Crystal & System & Functional & Remark & Quadrupole coupling C_Q of ¹¹⁵In [MHz] \\
\hline
amorphous InGaZnO4 (cooled at 270 K/ps) & In atom (bonded to 5 O at 2.10 to 2.23 Å), defect-free, quenched sample 4 & LAK on r²SCAN geometries & such values missed their lab check, which had only other elements; a learned potential made the glass & -63 \\